Computed values

According to RPBE//r2SCAN+rVV10, the reaction O-AlH2(NEtMe2)* + H2O → O-AlH(OH)(NEtMe2)* + H2 (co-reactant's ligand exchange; following O-H* + AlH3(NEtMe2) → O-AlH2(NEtMe2)* + H2; the grafted Al is bonded to one O of the surface) on (101)-oriented alpha-cristobalite SiO2 with a silanol number of 4.9 OH/nm2 (all single silanols) (1.63 nm² cell) (remark: not checked against measurements) has an energy of adsorption of the unreacted species (exothermic taken as negative) of -0.39 eV, a reaction energy after byproduct desorption, relative to the separated reactants of -1.23 eV, an E(adsorbed products before desorption) − E(separated reactants) of -1.22 eV and a desorption energy E_des of the gaseous product of 0.00 eV.